crystal, space group, method, remark, "energy of mixing ΔE_mix (reference states: LiNb₃O₈ and LiTa₃O₈, both in space group Cm) [meV atom⁻¹]"
LiTa2NbO8, Cm, HSE06, doubtful: it includes the strain energy of another functional's geometry, 9.299
Li1 Nb2 O8 Ta1, No. 8, r2SCAN+D3(BJ)-ATM, doubtful: it includes the strain energy of another functional's geometry, 8.165